Computed values

[PBEsol] La-doped wurtzite Al0.83Sc0.17N with La on 4.17% of cation sites, stress-free, one Al38Sc8La2N48 SQS, homogeneous ferroelectric reversal along the path through the layered-hexagonal nonpolar reference (remark: not checked against measurements): ferroelectric switching barrier = 160.6 meV per formula unit, energy difference between the reversed and initial states at fixed dopant positions = 0.6 meV per formula unit, half the switched polarization along c = 119.9 μC cm⁻²
[binary-encounter-Bethe (BEB) theory on Hartree-Fock orbitals with an ωB97M-V threshold] gaseous Y(OH), name: hydroxoyttrium (remark: not checked against measurements; Hartree-Fock's electronic state may differ from DFT's): total electron ionization cross section at 50 eV = 7.88 Å², total electron ionization cross section at 70 eV = 7.65 Å², total electron ionization cross section at 100 eV = 7.05 Å², total electron ionization cross section at 200 eV = 5.33 Å², total electron ionization cross section at 500 eV = 3.07 Å², total electron ionization cross section at 1000 eV = 1.85 Å²
[HSE06 on r²SCAN geometries] low-density amorphous InGaZnO4 (5.53 g/cm³), O atom (bonded to 2 In, 1 Ga and 1 Zn; 3.44 Å from the defect) at interstitial H (charge +1; as a hydroxyl; nearest metals Zn at 2.3 Å, Ga at 2.4 Å, Zn at 2.8 Å, Zn at 2.9 Å and Zn at 3.1 Å) (remark: such values missed their lab check; a learned potential made the glass): ¹⁷O C_Q = -2.42 MHz
[LAK + Landauer transport] B at the Σ11(332)[1-10] STGB in bcc Mo, interstitial segregant, 1.07 atoms/nm² of boundary (remark: the same calculation in r2SCAN missed its lab check on pure metals' clean boundaries; may not be converged): segregation-induced change in GB specific resistance = -0.010 fΩ m², RA product = 0.947 fΩ m², R̄ = 52.3 %, Landauer conductance divided by cross-sectional area = 0.5523 ×10¹⁵ S/m²
[B2GP-PLYP-D3(BJ)//ωB97X-D3(BJ)] gaseous V(OiPr)3, name: triisopropoxovanadium (remark: not checked against measurements): vertical ionization potential = 6.66 eV, adiabatic ionisation energy = 5.89 eV, vertical electron affinity (VEA) = 0.01 eV, adiabatic electron affinity (AEA) = 0.78 eV
[HISS] a Ge dangling bond (backed by three O) near the interface of GeO2 on Ge(001), 3.7 Å into the amorphous GeO2 from interface 2, total charge +1, reaction: Ge-H + H on an anion → bare Ge + H2 (remark: one path at one site in one model; not checked against measurements): E_a (forward) = 1.55 eV, reverse reaction barrier = 0.03 eV, reaction energy, ΔE = 1.53 eV
[RPBE//r²SCAN+rVV10] Au(111) with 7.7 F per nm² on its terrace, etch step *AuF + *F → AuF2(g) (the Au is an adatom, and takes F from the terrace), 1.16 nm² cell (remark: not checked against measurements; the open-shell product is less sure): overall activation barrier including product desorption (maximum energy increase from any state to a subsequent one) = 0.57 eV
[r²SCAN] amorphous Ga-Zn oxide (Ga:Zn = 2:1), Ga atom (bonded to 5 O; 3.58 Å from the defect) at interstitial H (charge -1; as H on metal; nearest metals Ga at 1.6 Å, Ga at 1.9 Å, Ga at 2.6 Å, Zn at 2.7 Å and Zn at 3.2 Å) (remark: such values missed their lab check; a learned potential made the glass; usually not the lowest form at this charge): ⁷¹Ga NMR quadrupolar coupling parameter C_Q = 15.8 MHz, EFG asymmetry parameter η = 0.71